{"formula": "Ni5AuIn2", "sg": "I4/mmm", "xc": "optB88-vdW", "magnetic moment [μB/atom]": 0.0}